Computed values

ordered LiTa<sub>0.5</sub>Nb<sub>0.5</sub>O<sub>3</sub> (R3, no. 146) was studied in PET-OMat-S+D3(BJ) (machine-learned potential), where its mixing enthalpy with respect to R3c LiNbO<sub>3</sub> and R3c LiTaO<sub>3</sub> equals 2.590 meV atom⁻¹.